{"compound": "CuTa2O6", "space_group": "#47", "method": "DFT-HSE06", "bandgap calculated with spin–orbit coupling (SOC) [eV]": 3.23, "observed": "CuTa2O6 (phase not stated): band gap = 2.4 eV"}
{"compound": "Ti2IrS6", "space_group": "#12", "method": "r2SCAN+rVV10", "bandgap calculated with spin–orbit coupling (SOC) [eV]": 0.00}
{"compound": "Cs4Mn3SnBr12", "space_group": "#229", "method": "r2SCAN+U+rVV10", "bandgap calculated with spin–orbit coupling (SOC) [eV]": 2.65}
{"compound": "TaNb4Al", "space_group": "#12", "method": "DFT-r2SCAN", "bandgap calculated with spin–orbit coupling (SOC) [eV]": 0.00}
{"compound": "BaMg6Tl2", "space_group": "#123", "method": "DFT-r2SCAN", "bandgap calculated with spin–orbit coupling (SOC) [eV]": 0.00}
{"compound": "Mg4PdPtSi2", "space_group": "#187", "method": "DFT-r2SCAN", "bandgap calculated with spin–orbit coupling (SOC) [eV]": 0.00}
{"compound": "LuMn6Sn6", "space_group": "#191", "method": "DFT-r2SCAN", "bandgap calculated with spin–orbit coupling (SOC) [eV]": 0.00}
{"compound": "AcCoSn2", "space_group": "Cmcm", "method": "DFT-r2SCAN", "bandgap calculated with spin–orbit coupling (SOC) [eV]": 0.00}
{"compound": "SrPa9O20", "space_group": "#2", "method": "DFT-r2SCAN", "bandgap calculated with spin–orbit coupling (SOC) [eV]": 0.00}
{"compound": "NiPdSb6", "space_group": "#12", "method": "r2SCAN+rVV10", "bandgap calculated with spin–orbit coupling (SOC) [eV]": 0.00}
{"compound": "Hf2Zr6Pd3Ag", "space_group": "P4/mmm", "method": "DFT-r2SCAN", "bandgap calculated with spin–orbit coupling (SOC) [eV]": 0.00}
{"compound": "ScPt2Sn", "space_group": "Cmcm", "method": "DFT-r2SCAN", "bandgap calculated with spin–orbit coupling (SOC) [eV]": 0.00}
{"compound": "SbAs3", "space_group": "#25", "method": "DFT-HSE06", "bandgap calculated with spin–orbit coupling (SOC) [eV]": 0.00}
{"compound": "Sc6SnP2S3", "space_group": "#12", "method": "DFT-r2SCAN", "bandgap calculated with spin–orbit coupling (SOC) [eV]": 0.00}
{"compound": "TaFeCo", "space_group": "#74", "method": "DFT-r2SCAN", "bandgap calculated with spin–orbit coupling (SOC) [eV]": 0.00}
{"compound": "Rb2ZnU2S6", "space_group": "#12", "method": "r2SCAN+rVV10", "bandgap calculated with spin–orbit coupling (SOC) [eV]": 0.00}
{"compound": "Pt19Ge12", "space_group": "C2", "method": "DFT-r2SCAN", "bandgap calculated with spin–orbit coupling (SOC) [eV]": 0.00}
{"compound": "La2PtBr2", "space_group": "#166", "method": "DFT-HSE06", "bandgap calculated with spin–orbit coupling (SOC) [eV]": 0.30}
{"compound": "La3Au2Ga9", "space_group": "#71", "method": "DFT-r2SCAN", "bandgap calculated with spin–orbit coupling (SOC) [eV]": 0.00}
{"compound": "Au4In2SnBi", "space_group": "#69", "method": "DFT-r2SCAN", "bandgap calculated with spin–orbit coupling (SOC) [eV]": 0.00}
{"compound": "MgIrPt2", "space_group": "#65", "method": "DFT-r2SCAN", "bandgap calculated with spin–orbit coupling (SOC) [eV]": 0.00}
{"compound": "Ca2Pd2Sn", "space_group": "Fdd2", "method": "DFT-HSE06", "bandgap calculated with spin–orbit coupling (SOC) [eV]": 0.00}
{"compound": "Sr3Ga2Sn4", "space_group": "C2/m", "method": "DFT-r2SCAN", "bandgap calculated with spin–orbit coupling (SOC) [eV]": 0.00}
{"compound": "Pb5CdBr12", "space_group": "#12", "method": "r2SCAN+rVV10", "bandgap calculated with spin–orbit coupling (SOC) [eV]": 2.48}
{"compound": "Ti6FeSn2", "space_group": "#189", "method": "DFT-r2SCAN", "bandgap calculated with spin–orbit coupling (SOC) [eV]": 0.00}
{"compound": "YSnTe3", "space_group": "#12", "method": "r2SCAN+rVV10", "bandgap calculated with spin–orbit coupling (SOC) [eV]": 0.00}
{"compound": "Zr5RuSb3", "space_group": "#193", "method": "DFT-r2SCAN", "bandgap calculated with spin–orbit coupling (SOC) [eV]": 0.00}
{"compound": "MgAg4Sb2", "space_group": "#166", "method": "DFT-HSE06", "bandgap calculated with spin–orbit coupling (SOC) [eV]": 0.00}
{"compound": "La3RuPt2Sn3", "space_group": "P-62m", "method": "DFT-r2SCAN", "bandgap calculated with spin–orbit coupling (SOC) [eV]": 0.00}
{"compound": "ScPdPtIn", "space_group": "#216", "method": "DFT-r2SCAN", "bandgap calculated with spin–orbit coupling (SOC) [eV]": 0.00}
{"compound": "YMgAu2Al2", "space_group": "#164", "method": "DFT-r2SCAN", "bandgap calculated with spin–orbit coupling (SOC) [eV]": 0.00}
{"compound": "Sr2Ir4AlSi3", "space_group": "#115", "method": "DFT-r2SCAN", "bandgap calculated with spin–orbit coupling (SOC) [eV]": 0.00}